We ran AFQMC on cohesion (with the RPA's size correction) on TlF3 in R-3c, no. 167 and found that its cohesive energy by AFQMC is 3.10 eV per atom and its share of the cohesive energy that comes from correlation is 42 %. We ran AFQMC on cohesion (with the RPA's size correction) on Li4SiSe4 in I-42m, no. 121 and found that its cohesive energy by AFQMC is 3.56 eV per atom and its share of the cohesive energy that comes from correlation is 35 %. When Al2BeO4 in Fd-3m, no. 227 is calculated with AFQMC on cohesion (with the RPA's size correction), the cohesive energy by AFQMC is 6.36 eV per atom and the share of the cohesive energy that comes from correlation is 28 %. We ran AFQMC on cohesion (with the RPA's size correction) on Al2CaO4 in P21/m, no. 11 and found that its cohesive energy by AFQMC is 6.21 eV per atom and its share of the cohesive energy that comes from correlation is 30 %. When rock-salt PbTe is calculated with AFQMC on cohesion (with the RPA's size correction), the cohesive energy by AFQMC is 3.26 eV per atom and the share of the cohesive energy that comes from correlation is 59 %. In experiments on it, the cohesive energy is 465 kJ/mol (heats of formation). We ran AFQMC on cohesion (with the RPA's size correction) on β-Be3N2 and found that its cohesive energy by AFQMC is 5.25 eV per atom and its share of the cohesive energy that comes from correlation is 30 %. We ran AFQMC on cohesion (with the RPA's size correction) on AlBe4C2N in P3m1, no. 156 and found that its cohesive energy by AFQMC is 5.26 eV per atom and its share of the cohesive energy that comes from correlation is 29 %. We ran AFQMC on cohesion (with the RPA's size correction) on AgRbH2 in I-42d, no. 122 and found that its cohesive energy by AFQMC is 2.16 eV per atom and its share of the cohesive energy that comes from correlation is 44 %. When RbOH·H2O in Cmc21, no. 36 is calculated with AFQMC on cohesion (with the RPA's size correction), the cohesive energy by AFQMC is 3.54 eV per atom and the share of the cohesive energy that comes from correlation is 36 %. We ran AFQMC on cohesion (with the RPA's size correction) on LiSiBO4 in I-4 and found that its cohesive energy by AFQMC is 6.18 eV per atom and its share of the cohesive energy that comes from correlation is 29 %. When Ca2NCl in R-3m is calculated with AFQMC on cohesion (with the RPA's size correction), the cohesive energy by AFQMC is 4.22 eV per atom and the share of the cohesive energy that comes from correlation is 37 %. We ran AFQMC on cohesion (with the RPA's size correction) on CaBe2As2 in P-3m1 and found that its cohesive energy by AFQMC is 3.70 eV per atom and its share of the cohesive energy that comes from correlation is 37 %.